First-principles data

[GGA-PBEsol] SrB2PtO6 [R-3], P = 2 GPa: frequency of the lowest Γ-point optical mode (negative values denote imaginary frequencies) = 121.9 1/cm, orientationally averaged electronic relative permittivity εr,∞ = 4.476, directionally averaged long-wavelength refractive index = 2.116, optical birefringence (extraordinary minus ordinary) = -0.407
[r²SCAN] Mg2ZnCdTe4 [I-4]: frequency of the lowest Γ-point optical mode (negative values denote imaginary frequencies) = 49.40 1/cm, orientationally averaged electronic relative permittivity εr,∞ = 6.121, directionally averaged long-wavelength refractive index = 2.474, optical birefringence (extraordinary minus ordinary) = 0.012
[GGA-PBEsol] Nb3CuAu2Zn6 [Cmmm], -1.2% axial strain in the [010] direction: frequency of the lowest Γ-point optical mode (negative values denote imaginary frequencies) = 48.74 1/cm
[GGA-PBEsol] B4P3Sb [P3m1], under uniaxial strain of +1% in the [1-100] direction, other dimensions fixed: frequency of the lowest Γ-point optical mode (negative values denote imaginary frequencies) = 104.1 1/cm
[r²SCAN] Ag2CdSiS4 [Pmn2_1], (010) in-plane biaxial strain of +0.8%: frequency of the lowest Γ-point optical mode (negative values denote imaginary frequencies) = 32.45 1/cm
[EAM (force field)] WCo3Al2 [P4/mmm], (001) in-plane biaxial strain of -0.75% (remark: doubtful: it relaxed to a cell whose proportions differ from the given one's by over 8%): frequency of the lowest Γ-point optical mode (negative values denote imaginary frequencies) = 84.34 1/cm
[r²SCAN] NiCu2 [P-3m1], +2.25% axial strain in the [11-20] direction: frequency of the lowest Γ-point optical mode (negative values denote imaginary frequencies) = 104.3 1/cm
[EAM (force field)] FeCo3Ni2 [P2/m]: frequency of the lowest Γ-point optical mode (negative values denote imaginary frequencies) = 108.1 1/cm
[GGA-PBEsol] NiPtCu8 [P4/m]: frequency of the lowest Γ-point optical mode (negative values denote imaginary frequencies) = 116.1 1/cm
[r²SCAN] Zn8S6TeSe [Pm]: frequency of the lowest Γ-point optical mode (negative values denote imaginary frequencies) = 58.95 1/cm
[PET-MAD-S 1.6 (machine-learned potential)] PdSnF6 [R-3], +0.75% biaxial strain in the (0001) plane: frequency of the lowest Γ-point optical mode (negative values denote imaginary frequencies) = -69.87 1/cm
[r²SCAN] Sr3GaPO3 [P6_3/mmc]: frequency of the lowest Γ-point optical mode (negative values denote imaginary frequencies) = -158.5 1/cm
[GGA-PBEsol] WInO4 [P2_1/c], -3.6% axial strain in the [100] direction: frequency of the lowest Γ-point optical mode (negative values denote imaginary frequencies) = 82.57 1/cm
[GGA-PBEsol] calcium trisulfide [Aea2], at the lattice parameters of SrS3: frequency of the lowest Γ-point optical mode (negative values denote imaginary frequencies) = -58.07 1/cm
[HSE12] CdSe [Fm-3m], +2% biaxial strain in the (001) plane, other dimensions held: frequency of the lowest Γ-point optical mode (negative values denote imaginary frequencies) = 42.85 1/cm
[GGA-PBEsol] NaCaBi [F-43m]: frequency of the lowest Γ-point optical mode (negative values denote imaginary frequencies) = 138.7 1/cm, optical birefringence (extraordinary minus ordinary) = 0.000